| Crystal | Space group | System | Method | Remark | Top optical phonon [cm-1] |
|---|---|---|---|---|---|
| TiMo3CN | Imm2 | - | PBEsol | without LO-TO splitting | 693 |
| ScCuOTe | P4/nmm | - | r2SCAN | without LO-TO splitting | 521 |
| K2MgSiTe4 | I-4 | - | WC | without LO-TO splitting | 356 |
| ScSiTe3 | P-31m | - | PET-OMat-S+D3(BJ) (machine-learned potential) | without LO-TO splitting | 497 |
| YCo2NiB | P4/mmm | - | PET-OMat-S (machine-learned potential) | without LO-TO splitting | 590 |
| Al4AsTe3 | I4/mmm | - | HISS | without LO-TO splitting | 222 |
| Ge2MgS2Te | P3m1 | - | PET-OMAD-S (machine-learned potential) | without LO-TO splitting | 273 |
| alpha-iron disilicide | - | -1% uniaxial strain along [001] | PBEsol | without LO-TO splitting | 571 |
| ordered Ti2Mo0.5W0.5Al3 | C2/m | - | HSE06 | without LO-TO splitting | 360 |
| cesium rubidium telluride CsRbTe | P4/nmm | -1.5% biaxial strain in the (001) plane | r2SCAN | without LO-TO splitting | 84 |
| cesium sodium indium hydride Cs2NaInH6 | Fm-3m | at 3 GPa | r²SCAN+D3(BJ)-ATM | without LO-TO splitting | 1447 |
| Cs3SeO4F | P-43m | on the lattice of Cs3TeO4F | PBEsol+D4 | without LO-TO splitting | 813 |